According to DFT-r2SCAN, a Zn atom (with a share of the trapped electrons; neighbours O at 1.96 and 2.00 Å; nearest metal Ga at 2.49 Å; 1.65 Å from the defect) at an O vacancy (charge 0; the missing O was bonded to 2 Ga and 2 Zn; nearest metals Ga at 1.4 Å, Zn at 1.6 Å, Zn at 2.3 Å, Ga at 2.4 Å and Zn at 3.5 Å) in InGaZnO4 in the amorphous state (remark: a learned potential made the glass) has a number of s electrons gained within the atom's sphere on introducing the defect of 0.11.
At the PBEsol ΔSCF on r2SCAN+rVV10 geometries level, a Xe atom (in FXe; bonded to F, and to O of the surface) of reacted XeF2 (split into FXe (on O) and F (on Si)) on amorphous SiO2 bearing 4.1 OH groups per square nanometer (surface concentration Γ = 0.69 nm⁻²) (remark: not checked against measurements; one small patch, and a learned potential made the glass; the surface is metastable, as it has a lower form; other products may be lower; less sure, as electrons probably drifted into a level that the hole pulls down) shows a ΔEB(Xe 3d5/2) relative to Xe bound to 2 F in XeF2(g) of -1.42 eV.